First-principles data

formula	space group	system	functional	remark	relative change in the (001) interplanar spacing [%]
Cr3P	I-4	+0.5% biaxial strain in the (001) plane	DFT-PBE	doubtful	-0.408
TiTaNbCo9	P4mm	+2.4% biaxial strain in the (001) plane	DFT-PBEsol	-	-2.380
Ba2ZrSi2O8	P4bm	-3% biaxial strain in the (001) plane	DFT-PBE	-	3.328
YPbPS	P4/mmm	-1.5% biaxial strain in the (001) plane	DFT-PBE	-	0.396
AuSn2	I4/mmm	-1.2% biaxial strain in the (001) plane	DFT-PBEsol	-	1.246
VWGe<sub>2</sub>Si<sub>2</sub>	P4/mmm	+1% biaxial strain in the (001) plane	DFT-r2SCAN	-	-0.403
Pb<sub>2</sub>ZrTiO<sub>6</sub>	I4/m	-0.8% biaxial strain in the (001) plane	DFT-PBEsol	-	0.640
YSc4AlN6	P4mm	-2% biaxial strain in the (001) plane	DFT-PBEsol	-	1.766
HfO2	P42/nmc	+0.5% biaxial strain in the (001) plane	DFT-PBEsol	-	-0.204
KIn<sub>2</sub>CSb	P4mm	+1.5% biaxial strain in the (001) plane	DFT-r2SCAN	-	-1.925
YLuV2O8	I-4m2	+3% biaxial strain in the (001) plane	DFT-PBE	-	-1.485
zinc-blende ZnSe	-	+1% biaxial strain in the (001) plane	DFT-PBE	doubtful	-1.143
KInSe<sub>2</sub>	I-42d	+1% biaxial strain in the (001) plane	DFT-PBE	-	-1.978
TiHfCN	P4/mmm	+2% biaxial strain in the (001) plane	DFT-PBE	-	-0.755
Na<sub>2</sub>Mg<sub>5</sub>Sn<sub>3</sub>	I4/mmm	+2.25% biaxial strain in the (001) plane	DFT-PBEsol	-	-2.869
trirutile-type Li<sub>2</sub>TiF<sub>6</sub>	-	-1.5% biaxial strain in the (001) plane	DFT-PBEsol	-	0.836
LiOH	P4/nmm	-1% biaxial strain in the (001) plane	PBE+D3(BJ)	-	1.064
NiCu2Zn	P4/mmm	-1% biaxial strain in the (001) plane	DFT-PBEsol	-	1.171
ZrSi<sub>3</sub>O<sub>8</sub>	P-4m2	-1.5% biaxial strain in the (001) plane	DFT-PBEsol	-	2.042
Zn<sub>2</sub>SiO<sub>4</sub>-II	-	-1% biaxial strain in the (001) plane	DFT-PBE	-	1.349
ferruccite (NaBF<sub>4</sub>)	-	+2% biaxial strain in the (001) plane	DFT-PBE	-	-0.599
MnFePt6	P4/mmm	+3% biaxial strain in the (001) plane	DFT-PBE	-	-3.496
La2Sb	I4/mmm	-2% biaxial strain in the (001) plane	DFT-PBE	-	1.254
SrRuO3	I4/mcm	-1% biaxial strain in the (001) plane	DFT-PBE	-	0.842